{"formula": "cotunnite-type MgH₂", "xc": "PET-OMat-S (machine-learned potential)", "energy relative to the rutile structure [meV/atom]": 92.65}
{"formula": "GeO₂", "sg": "No. 164", "xc": "MACE-MPA-0 (machine-learned potential)", "remark": "doubtful: it includes the strain energy of another functional's geometry", "energy relative to the rutile structure [meV/atom]": 118.1}